Relaxed structures from a DFT study of these cases:
- bis(ethylcyclopentadienyl)ruthenium adsorbed on a full inhibitor layer of pentanenitrile (bound by BuCN → C5H8N* + ½ H2; 2.8 per nm²) on bare TiN(100)
- bis(ethylcyclopentadienyl)ruthenium adsorbed on a full inhibitor layer of pentanenitrile (bound by BuCN → C5H8N* + ½ H2; 2.8 per nm²), less one molecule per cell, on bare TiN(100)
- the reaction [C5H8N]* + Ru(EtCp)2 → EtCp* + [C5H8N]Ru(EtCp)* (Ru(EtCp)2 = bis(ethylcyclopentadienyl)ruthenium) at a full inhibitor layer of pentanenitrile (bound by BuCN → C5H8N* + ½ H2; 2.8 per nm²), less one molecule per cell, on bare TiN(100)
- the reaction Ru(EtCp)2 → C14H17Ru* + H* (by C-H scission, on the surface's metal atoms; Ru(EtCp)2 = bis(ethylcyclopentadienyl)ruthenium) at a full inhibitor layer of pentanenitrile (bound by BuCN → C5H8N* + ½ H2; 2.8 per nm²), less one molecule per cell, on bare TiN(100)

They can include metastable forms and reference structures, such as a clean host or a free molecule. Learned potentials proposed many of the starting structures, and made any amorphous part.

A slab (C39H58N85RuTi80), relaxed in r2SCAN+rVV10 with the first 80 atoms held:
263
Lattice="13.3585 0 0 0 13.3585 0 0 0 30" pbc="T T F"
N 0 0 6
N 6.679 0 6
Ti 4.676 0.668 6
Ti 11.355 0.668 6
N 2.672 1.336 6
N 9.351 1.336 6
Ti 0.668 2.004 6
Ti 7.347 2.004 6
N 5.343 2.672 6
N 12.023 2.672 6
Ti 3.34 3.34 6
Ti 10.019 3.34 6
N 1.336 4.008 6
N 8.015 4.008 6
Ti 6.011 4.676 6
Ti 12.691 4.676 6
N 4.008 5.343 6
N 10.687 5.343 6
Ti 2.004 6.011 6
Ti 8.683 6.011 6
N 0 6.679 6
N 6.679 6.679 6
Ti 4.676 7.347 6
Ti 11.355 7.347 6
N 2.672 8.015 6
N 9.351 8.015 6
Ti 0.668 8.683 6
Ti 7.347 8.683 6
N 5.343 9.351 6
N 12.023 9.351 6
Ti 3.34 10.019 6
Ti 10.019 10.019 6
N 1.336 10.687 6
N 8.015 10.687 6
Ti 6.011 11.355 6
Ti 12.691 11.355 6
N 4.008 12.023 6
N 10.687 12.023 6
Ti 2.004 12.691 6
Ti 8.683 12.691 6
Ti 0 0 8.112
Ti 6.679 0 8.112
N 4.676 0.668 8.112
N 11.355 0.668 8.112
Ti 2.672 1.336 8.112
Ti 9.351 1.336 8.112
N 0.668 2.004 8.112
N 7.347 2.004 8.112
Ti 5.343 2.672 8.112
Ti 12.023 2.672 8.112
N 3.34 3.34 8.112
N 10.019 3.34 8.112
Ti 1.336 4.008 8.112
Ti 8.015 4.008 8.112
N 6.011 4.676 8.112
N 12.691 4.676 8.112
Ti 4.008 5.343 8.112
Ti 10.687 5.343 8.112
N 2.004 6.011 8.112
N 8.683 6.011 8.112
Ti 0 6.679 8.112
Ti 6.679 6.679 8.112
N 4.676 7.347 8.112
N 11.355 7.347 8.112
Ti 2.672 8.015 8.112
Ti 9.351 8.015 8.112
N 0.668 8.683 8.112
N 7.347 8.683 8.112
Ti 5.343 9.351 8.112
Ti 12.023 9.351 8.112
N 3.34 10.019 8.112
N 10.019 10.019 8.112
Ti 1.336 10.687 8.112
Ti 8.015 10.687 8.112
N 6.011 11.355 8.112
N 12.691 11.355 8.112
Ti 4.008 12.023 8.112
Ti 10.687 12.023 8.112
N 2.004 12.691 8.112
N 8.683 12.691 8.112
N 13.355 0.001 10.241
Ti 4.673 0.691 10.244
Ti 11.328 0.653 10.22
N 9.346 1.33 10.247
Ti 0.692 2.029 10.223
Ti 7.351 1.984 10.235
N 12.021 2.668 10.235
Ti 3.329 3.322 10.238
Ti 10.003 3.324 10.22
N 1.338 4.009 10.245
N 8.011 4.004 10.237
Ti 6.002 4.644 10.223
Ti 12.704 4.674 10.222
N 4.009 5.342 10.242
N 10.69 5.346 10.239
Ti 1.997 5.984 10.225
Ti 8.683 6.018 10.224
N 0.004 6.685 10.239
N 6.681 6.677 10.236
Ti 4.692 7.368 10.22
Ti 11.367 7.37 10.226
N 2.671 8.01 10.24
N 9.353 8.023 10.242
Ti 0.666 8.709 10.224
Ti 7.345 8.708 10.218
Ti 3.34 10.025 10.228
Ti 10.024 10.039 10.249
N 1.338 10.693 10.243
Ti 6.021 11.349 10.244
Ti 12.686 11.328 10.232
Ti 2.007 12.686 10.233
Ti 8.675 12.691 10.25
N 2.671 1.33 10.26
N 5.344 2.667 10.251
N 5.342 9.358 10.251
N 12.02 9.351 10.261
N 8.02 10.69 10.253
N 4.013 12.028 10.251
N 10.685 12.022 10.262
N 6.673 13.353 10.264
Ti 13.356 0.008 12.218
Ti 12.013 2.685 12.218
Ti 8.017 4.017 12.231
Ti 4.012 5.348 12.228
Ti 10.687 5.35 12.224
Ti 0.002 6.673 12.235
Ti 6.686 6.677 12.225
Ti 2.679 8.013 12.225
Ti 9.363 8.012 12.246
N 4.65 0.665 12.327
N 11.377 0.688 12.303
N 0.633 2.001 12.31
N 7.364 2.018 12.317
N 3.351 3.357 12.34
N 6.018 4.683 12.346
N 0.695 8.661 12.309
N 7.36 8.654 12.288
N 6.003 11.361 12.329
N 12.689 11.376 12.316
Ti 3.998 12.018 12.263
N 8.664 12.685 12.338
Ti 2.67 1.327 12.375
Ti 9.359 1.352 12.369
Ti 5.339 2.681 12.376
N 10.02 3.353 12.353
Ti 1.32 4.023 12.375
N 12.676 4.679 12.369
N 2.014 6.015 12.351
N 8.684 6.011 12.386
N 4.675 7.331 12.366
N 11.358 7.335 12.371
Ti 5.321 9.329 12.366
Ti 12.028 9.325 12.383
N 3.336 10.011 12.351
N 10.026 10.011 12.356
Ti 1.346 10.702 12.372
Ti 8.01 10.679 12.382
Ti 10.693 12.005 12.378
N 1.996 12.695 12.351
Ti 6.676 13.342 12.376
H 1.225 6.667 14.544
N 5.547 9.36 14.539
N 6.474 0.156 14.569
N 2.453 1.546 14.572
H 7.422 3.759 14.638
N 12.355 9.354 14.569
H 4.002 11.433 14.584
N 10.605 12.285 14.556
C 6.048 1.244 14.735
C 9.595 1.269 14.732
C 1.911 2.58 14.745
H 5.24 5.16 14.738
H 8.853 8.401 14.652
C 6.61 9.847 14.711
C 13.342 9.984 14.728
C 7.9 10.337 14.724
C 1.117 10.778 14.709
C 10.129 13.352 14.727
C 5.61 2.555 14.761
C 1.285 3.816 14.767
H 0.816 11.816 14.888
H 11.491 2.257 15.039
H 10.109 3.341 14.982
H 0.219 3.705 14.978
H 7.521 6.197 14.976
H 9.945 9.753 14.976
H 8.559 1.268 15.071
H 4.591 2.641 15.138
H 7.984 11.349 15.124
H 2.967 5.087 15.227
C 8.958 9.354 15.211
H 2.802 9.483 15.212
C 6.574 3.595 15.33
C 10.442 2.368 15.363
H 12.508 5.514 15.413
C 2.348 10.425 15.542
C 3.394 11.539 15.501
H 2.901 12.513 15.455
C 1.945 4.927 15.588
C 5.88 4.923 15.597
C 1.191 6.257 15.562
C 6.845 6.073 15.833
C 13.108 6.183 16.038
H 6.317 7.016 15.983
H 12.64 7.167 15.996
H 1.741 6.974 16.182
H 7.047 3.248 16.259
H 12.464 0.475 16.46
H 5.208 4.807 16.454
H 9.792 7.047 16.508
H 2.041 4.615 16.638
H 2.056 10.287 16.59
H 5.163 12.2 16.568
H 7.478 5.892 16.706
C 8.889 9.009 16.696
H 11.601 11.295 16.703
C 4.339 11.495 16.694
H 10.936 8.343 16.838
H 4.764 10.498 16.82
C 10.387 2.371 16.888
H 7.884 8.655 16.948
H 13.048 5.815 17.065
C 9.937 7.973 17.074
C 12.909 13.071 17.081
H 9.347 2.538 17.193
H 12.334 3.256 17.225
H 11.014 4.428 17.182
C 12.448 11.725 17.217
H 10.66 1.38 17.259
H 9.048 9.929 17.268
H 9.485 12.473 17.423
C 11.291 3.423 17.51
H 0.223 8.997 17.557
H 3.798 11.756 17.606
H 7.81 12.048 17.813
C 0.721 13.223 17.883
H 1.309 0.764 17.987
H 9.904 7.724 18.137
C 13.336 11.031 18.099
C 8.706 12.551 18.185
H 8.462 0.25 18.304
C 13.261 9.574 18.436
C 0.984 11.967 18.511
H 11.243 3.402 18.6
H 12.214 9.305 18.6
H 1.799 11.759 19.188
Ru 12.395 12.675 19.174
H 10.282 1.345 19.447
H 9.356 10.866 19.367
H 1.806 9.34 19.453
C 9.172 11.936 19.5
C 0.743 9.172 19.639
H 0.611 8.114 19.871
C 10.802 0.574 19.994
C 10.405 12.559 20.077
H 8.364 12.014 20.239
H 0.462 9.755 20.52
C 11.989 0.757 20.767
H 12.528 1.684 20.895
C 11.361 11.9 20.916
H 11.34 10.851 21.178
C 12.336 12.855 21.34
H 13.184 12.658 21.978

A slab (C39H58N85RuTi80), relaxed in r2SCAN+rVV10 with the first 80 atoms held:
263
Lattice="13.3585 0 0 0 13.3585 0 0 0 30" pbc="T T F"
N 0 0 6
N 6.679 0 6
Ti 4.676 0.668 6
Ti 11.355 0.668 6
N 2.672 1.336 6
N 9.351 1.336 6
Ti 0.668 2.004 6
Ti 7.347 2.004 6
N 5.343 2.672 6
N 12.023 2.672 6
Ti 3.34 3.34 6
Ti 10.019 3.34 6
N 1.336 4.008 6
N 8.015 4.008 6
Ti 6.011 4.676 6
Ti 12.691 4.676 6
N 4.008 5.343 6
N 10.687 5.343 6
Ti 2.004 6.011 6
Ti 8.683 6.011 6
N 0 6.679 6
N 6.679 6.679 6
Ti 4.676 7.347 6
Ti 11.355 7.347 6
N 2.672 8.015 6
N 9.351 8.015 6
Ti 0.668 8.683 6
Ti 7.347 8.683 6
N 5.343 9.351 6
N 12.023 9.351 6
Ti 3.34 10.019 6
Ti 10.019 10.019 6
N 1.336 10.687 6
N 8.015 10.687 6
Ti 6.011 11.355 6
Ti 12.691 11.355 6
N 4.008 12.023 6
N 10.687 12.023 6
Ti 2.004 12.691 6
Ti 8.683 12.691 6
Ti 0 0 8.112
Ti 6.679 0 8.112
N 4.676 0.668 8.112
N 11.355 0.668 8.112
Ti 2.672 1.336 8.112
Ti 9.351 1.336 8.112
N 0.668 2.004 8.112
N 7.347 2.004 8.112
Ti 5.343 2.672 8.112
Ti 12.023 2.672 8.112
N 3.34 3.34 8.112
N 10.019 3.34 8.112
Ti 1.336 4.008 8.112
Ti 8.015 4.008 8.112
N 6.011 4.676 8.112
N 12.691 4.676 8.112
Ti 4.008 5.343 8.112
Ti 10.687 5.343 8.112
N 2.004 6.011 8.112
N 8.683 6.011 8.112
Ti 0 6.679 8.112
Ti 6.679 6.679 8.112
N 4.676 7.347 8.112
N 11.355 7.347 8.112
Ti 2.672 8.015 8.112
Ti 9.351 8.015 8.112
N 0.668 8.683 8.112
N 7.347 8.683 8.112
Ti 5.343 9.351 8.112
Ti 12.023 9.351 8.112
N 3.34 10.019 8.112
N 10.019 10.019 8.112
Ti 1.336 10.687 8.112
Ti 8.015 10.687 8.112
N 6.011 11.355 8.112
N 12.691 11.355 8.112
Ti 4.008 12.023 8.112
Ti 10.687 12.023 8.112
N 2.004 12.691 8.112
N 8.683 12.691 8.112
N 13.355 0.002 10.239
Ti 4.675 0.69 10.248
Ti 11.329 0.656 10.219
N 9.347 1.33 10.248
Ti 0.692 2.029 10.225
Ti 7.352 1.984 10.235
N 12.022 2.668 10.236
Ti 3.331 3.323 10.235
Ti 10.004 3.324 10.222
N 1.339 4.01 10.243
N 8.01 4.005 10.24
Ti 5.998 4.644 10.228
Ti 12.701 4.672 10.223
N 4.008 5.343 10.241
N 10.689 5.346 10.239
Ti 1.999 5.985 10.225
Ti 8.683 6.018 10.225
N 0.003 6.685 10.24
N 6.679 6.677 10.238
Ti 4.689 7.368 10.22
Ti 11.362 7.37 10.223
N 2.67 8.011 10.241
N 9.351 8.023 10.239
Ti 0.666 8.71 10.222
Ti 7.344 8.708 10.217
Ti 3.34 10.025 10.228
Ti 10.022 10.037 10.247
N 1.338 10.693 10.242
Ti 6.021 11.349 10.246
Ti 12.686 11.329 10.231
Ti 2.007 12.683 10.23
N 2.672 1.329 10.259
N 5.345 2.667 10.251
N 5.341 9.358 10.252
N 12.02 9.351 10.258
N 8.019 10.69 10.256
N 4.013 12.028 10.252
N 10.685 12.021 10.26
Ti 8.676 12.69 10.251
N 6.675 13.352 10.266
Ti 13.356 0.008 12.215
Ti 12.019 2.688 12.225
Ti 8.014 4.019 12.236
Ti 4.008 5.351 12.234
Ti 10.685 5.35 12.225
Ti 6.681 6.676 12.223
Ti 13.356 6.675 12.229
Ti 2.675 8.013 12.226
Ti 9.362 8.011 12.247
N 4.653 0.662 12.333
N 11.379 0.686 12.296
N 0.637 2.003 12.318
N 7.368 2.016 12.315
N 3.356 3.352 12.32
N 0.692 8.661 12.309
N 7.355 8.654 12.28
N 10.026 10.012 12.349
N 6.004 11.36 12.335
N 12.688 11.376 12.311
Ti 4 12.019 12.265
N 1.996 12.694 12.348
N 8.669 12.683 12.343
Ti 2.663 1.319 12.371
Ti 9.365 1.351 12.369
Ti 5.343 2.678 12.377
N 10.02 3.354 12.351
Ti 1.329 4.022 12.364
N 6.013 4.685 12.361
N 12.68 4.68 12.38
N 2.005 6.024 12.356
N 8.68 6.011 12.391
N 4.672 7.333 12.365
N 11.356 7.335 12.365
Ti 5.319 9.332 12.37
Ti 12.027 9.326 12.374
N 3.334 10.011 12.353
Ti 1.346 10.7 12.371
Ti 8.011 10.676 12.383
Ti 10.69 12.002 12.373
Ti 6.681 13.338 12.379
H 8.807 8.304 14.473
N 5.548 9.355 14.545
N 6.518 0.161 14.577
N 2.443 1.529 14.572
N 12.335 9.344 14.559
H 3.958 11.396 14.598
N 10.627 12.268 14.562
C 6.08 1.246 14.735
C 9.701 1.288 14.736
C 2.016 2.617 14.739
C 5.628 2.555 14.739
C 1.585 3.933 14.738
H 3.534 4.861 14.725
C 6.625 9.807 14.726
C 13.31 9.991 14.717
C 7.933 10.25 14.738
C 1.081 10.793 14.702
C 10.182 13.349 14.729
H 11.648 2.228 14.793
H 7.569 3.511 14.775
H 0.774 11.834 14.843
H 9.961 9.583 14.906
H 10.289 3.339 14.965
H 2.199 5.962 15.042
H 8.691 1.35 15.142
H 4.616 2.634 15.136
H 0.569 4.059 15.117
H 6.212 4.587 15.084
C 8.965 9.196 15.118
H 8.074 11.238 15.179
C 10.656 2.351 15.269
C 6.6 3.586 15.302
C 2.578 4.961 15.271
H 2.718 9.495 15.331
H 2.883 12.534 15.43
C 3.353 11.55 15.51
C 2.28 10.467 15.589
H 9.542 6.648 16.041
H 10.885 7.738 16.387
C 8.929 8.658 16.547
H 12.112 11.847 16.456
H 1.953 10.404 16.635
H 5.117 12.222 16.571
H 4.817 5.85 16.652
C 9.87 7.467 16.689
C 4.291 11.523 16.708
C 10.847 2.323 16.782
C 6.869 3.453 16.8
H 8.768 4.497 16.79
C 2.889 4.862 16.763
H 7.905 8.372 16.814
H 12.806 3.247 16.871
H 4.714 10.526 16.851
H 7.282 2.458 16.999
H 3.281 3.863 16.981
H 11.469 4.397 16.983
H 3.482 6.934 17.029
H 11.208 1.335 17.088
H 0.067 0.73 17.228
H 7.388 5.529 17.159
C 3.878 5.931 17.208
H 9.221 9.459 17.236
H 9.865 2.446 17.254
C 11.802 3.398 17.279
H 5.913 3.497 17.333
C 7.809 4.532 17.315
H 1.953 4.954 17.325
C 12.78 11.941 17.301
H 9.376 0.019 17.389
H 0.011 8.937 17.372
H 11.716 9.448 17.581
H 3.748 11.799 17.615
H 9.901 7.087 17.713
C 0.103 13.126 17.716
H 6.934 13.17 17.705
H 8.978 11.722 17.779
C 12.695 9.457 18.066
C 13.136 10.879 18.195
C 9.004 12.736 18.19
H 4.112 5.848 18.27
H 11.891 3.383 18.367
H 8.011 4.418 18.381
C 7.591 13.176 18.577
C 0.875 12.809 18.873
H 7.601 0.828 18.992
H 12.268 7.679 19.225
C 0.679 11.425 19.165
H 7.164 12.513 19.332
Ru 12.114 12.451 19.305
C 9.953 12.774 19.345
H 1.513 0.13 19.416
C 12.643 8.692 19.381
H 10.54 1.572 19.473
H 0.274 8.612 19.835
C 10.612 0.573 19.874
H 1.14 10.883 19.976
H 11.99 9.199 20.095
H 9.923 10.667 20.085
C 10.286 11.677 20.202
C 11.347 0.19 21.036
C 11.147 12.15 21.238
H 11.931 0.844 21.663
H 11.555 11.561 22.045

A slab (C39H58N85RuTi80), relaxed in r2SCAN+rVV10 with the first 80 atoms held:
263
Lattice="13.3585 0 0 0 13.3585 0 0 0 30" pbc="T T F"
N 0 0 6
N 6.679 0 6
Ti 4.676 0.668 6
Ti 11.355 0.668 6
N 2.672 1.336 6
N 9.351 1.336 6
Ti 0.668 2.004 6
Ti 7.347 2.004 6
N 5.343 2.672 6
N 12.023 2.672 6
Ti 3.34 3.34 6
Ti 10.019 3.34 6
N 1.336 4.008 6
N 8.015 4.008 6
Ti 6.011 4.676 6
Ti 12.691 4.676 6
N 4.008 5.343 6
N 10.687 5.343 6
Ti 2.004 6.011 6
Ti 8.683 6.011 6
N 0 6.679 6
N 6.679 6.679 6
Ti 4.676 7.347 6
Ti 11.355 7.347 6
N 2.672 8.015 6
N 9.351 8.015 6
Ti 0.668 8.683 6
Ti 7.347 8.683 6
N 5.343 9.351 6
N 12.023 9.351 6
Ti 3.34 10.019 6
Ti 10.019 10.019 6
N 1.336 10.687 6
N 8.015 10.687 6
Ti 6.011 11.355 6
Ti 12.691 11.355 6
N 4.008 12.023 6
N 10.687 12.023 6
Ti 2.004 12.691 6
Ti 8.683 12.691 6
Ti 0 0 8.112
Ti 6.679 0 8.112
N 4.676 0.668 8.112
N 11.355 0.668 8.112
Ti 2.672 1.336 8.112
Ti 9.351 1.336 8.112
N 0.668 2.004 8.112
N 7.347 2.004 8.112
Ti 5.343 2.672 8.112
Ti 12.023 2.672 8.112
N 3.34 3.34 8.112
N 10.019 3.34 8.112
Ti 1.336 4.008 8.112
Ti 8.015 4.008 8.112
N 6.011 4.676 8.112
N 12.691 4.676 8.112
Ti 4.008 5.343 8.112
Ti 10.687 5.343 8.112
N 2.004 6.011 8.112
N 8.683 6.011 8.112
Ti 0 6.679 8.112
Ti 6.679 6.679 8.112
N 4.676 7.347 8.112
N 11.355 7.347 8.112
Ti 2.672 8.015 8.112
Ti 9.351 8.015 8.112
N 0.668 8.683 8.112
N 7.347 8.683 8.112
Ti 5.343 9.351 8.112
Ti 12.023 9.351 8.112
N 3.34 10.019 8.112
N 10.019 10.019 8.112
Ti 1.336 10.687 8.112
Ti 8.015 10.687 8.112
N 6.011 11.355 8.112
N 12.691 11.355 8.112
Ti 4.008 12.023 8.112
Ti 10.687 12.023 8.112
N 2.004 12.691 8.112
N 8.683 12.691 8.112
Ti 11.333 0.65 10.23
Ti 4.675 0.696 10.233
N 9.349 1.33 10.248
Ti 0.691 2.022 10.226
Ti 7.353 1.987 10.232
N 5.345 2.671 10.247
N 12.022 2.665 10.237
Ti 3.329 3.324 10.232
Ti 10.005 3.323 10.224
N 1.337 4.009 10.243
N 8.013 4.005 10.237
Ti 6.004 4.647 10.221
Ti 12.703 4.672 10.22
N 4.009 5.344 10.242
N 10.689 5.346 10.239
Ti 1.997 5.99 10.23
Ti 8.682 6.017 10.223
N 0.003 6.684 10.236
N 6.681 6.678 10.237
Ti 4.691 7.37 10.222
Ti 11.367 7.369 10.228
N 2.671 8.01 10.24
N 9.353 8.023 10.243
Ti 0.666 8.706 10.223
Ti 7.343 8.706 10.22
Ti 3.337 10.019 10.228
Ti 10.02 10.041 10.245
N 1.338 10.691 10.247
Ti 6.027 11.348 10.236
Ti 12.688 11.33 10.242
N 4.011 12.028 10.248
Ti 1.999 12.688 10.239
Ti 8.677 12.694 10.248
N 13.354 -0.001 10.251
N 2.671 1.33 10.256
N 5.341 9.359 10.25
N 12.019 9.352 10.259
N 8.02 10.69 10.251
N 10.686 12.021 10.262
N 6.675 13.355 10.26
Ti 0.005 0.001 12.246
Ti 12.012 2.679 12.22
Ti 8.019 4.019 12.232
Ti 4.011 5.347 12.228
Ti 10.688 5.348 12.226
Ti 0.003 6.674 12.236
Ti 6.682 6.68 12.228
Ti 2.685 8.011 12.233
Ti 9.36 8.009 12.244
Ti 4.002 12.025 12.237
N 4.654 0.667 12.312
N 11.375 0.684 12.319
N 0.638 1.998 12.312
N 7.363 2.02 12.315
N 3.355 3.365 12.32
N 6.018 4.685 12.343
N 0.687 8.655 12.296
N 7.358 8.657 12.296
N 3.342 10.017 12.345
N 6.001 11.367 12.317
N 12.692 11.371 12.339
N 8.658 12.686 12.326
Ti 2.686 1.337 12.37
Ti 9.353 1.357 12.375
Ti 5.346 2.686 12.369
N 10.021 3.352 12.367
Ti 1.314 4.024 12.365
N 12.676 4.677 12.358
N 2.014 6.015 12.36
N 8.684 6.013 12.385
N 4.677 7.335 12.372
N 11.354 7.333 12.371
Ti 5.321 9.338 12.366
Ti 12.01 9.332 12.377
N 10.019 10.008 12.352
Ti 1.345 10.678 12.376
Ti 8.01 10.678 12.379
Ti 10.688 12.006 12.377
N 2.003 12.688 12.376
Ti 6.674 13.343 12.37
H 0.775 6.564 14.441
N 2.586 1.64 14.525
N 5.523 9.441 14.543
N 6.445 0.159 14.563
H 7.378 3.83 14.642
N 12.267 9.363 14.566
N 10.502 12.231 14.552
C 9.534 1.233 14.736
C 6.043 1.258 14.728
C 1.977 2.63 14.726
C 1.204 3.777 14.749
H 5.099 5.112 14.728
H 8.806 8.428 14.744
C 6.591 9.918 14.715
C 13.325 9.859 14.731
C 1.25 10.376 14.725
C 7.888 10.384 14.723
C 10.032 13.3 14.717
C 5.604 2.567 14.75
H 2.313 8.492 14.815
H 0.154 3.502 14.89
H 7.342 6.264 14.872
H 0.855 13.334 14.865
H 11.391 2.326 14.954
H 9.916 9.773 15.031
H 8.495 1.251 15.06
H 4.583 2.632 15.124
H 3.313 9.902 15.057
H 1.299 11.399 15.089
H 7.982 11.404 15.095
H 12.144 5.102 15.169
H 9.947 3.253 15.323
C 6.531 3.635 15.325
C 8.92 9.4 15.264
C 2.338 9.483 15.304
H 12.535 12.918 15.322
C 10.405 2.264 15.443
H 2.627 5.282 15.353
C 0.668 6.164 15.461
C 0.056 0.14 15.596
H 13.167 1.203 15.553
C 5.777 4.937 15.574
C 1.609 4.968 15.609
H 11.976 6.809 15.598
C 6.684 6.144 15.745
C 12.563 5.907 15.78
H 6.114 7.067 15.867
H 1.031 6.969 16.105
H 7.003 3.309 16.263
H 5.134 4.813 16.452
H 7.343 6.032 16.611
H 3.319 12.215 16.562
H 1.634 4.683 16.671
H 9.73 7.176 16.734
H 12.439 5.627 16.828
H 3.308 7.375 16.844
C 8.808 9.137 16.764
C 2.251 9.271 16.815
C 10.608 1.951 16.925
H 11.035 0.946 17.011
H 10.857 8.497 17.028
H 7.798 8.781 16.999
C 0.533 13.114 17
H 4.338 8.779 17.101
H 1.263 8.87 17.075
H 0.601 12.024 17.075
C 3.138 13.156 17.062
H 12.476 3.024 17.169
C 9.849 8.136 17.245
C 3.357 8.357 17.327
H 8.932 10.09 17.289
H 2.319 10.247 17.311
C 1.852 0.354 17.359
H 5.208 0.559 17.419
H 9.625 1.902 17.407
C 4.143 0.704 17.509
C 11.492 2.957 17.644
H 11.049 3.955 17.624
H 13.136 0.065 17.728
C 2.078 1.623 17.982
C 3.488 1.838 18.079
H 1.307 2.301 18.32
H 9.772 7.955 18.319
H 3.288 8.2 18.405
H 3.971 2.703 18.507
H 11.644 2.679 18.689
Ru 2.941 0.049 19.219
H 0.056 11.577 19.628
H 2.618 10.559 19.78
H 13.073 0.743 19.897
C 2.754 11.513 20.268
H 4.981 11.685 20.434
H 11.682 13.131 20.41
C 12.726 0.006 20.624
C 0.233 12.111 20.567
C 4.005 12.107 20.616
C 1.699 12.384 20.692
C 2.317 0.163 21.307
C 3.733 13.351 21.26
H 13.286 11.426 21.367
H 12.766 0.471 21.611
H 4.468 0.678 21.652
H 1.801 1.006 21.739
